Formula	Symmetry	Method	Remark	Energy relative to the composition-weighted average of CuCrO4 and CoCrO4 in their Cmcm forms [meV atom⁻¹]
monoclinic CoCr2CuO8	#12	BEEF-vdW	doubtful: it includes the strain energy of another functional's geometry	-40.87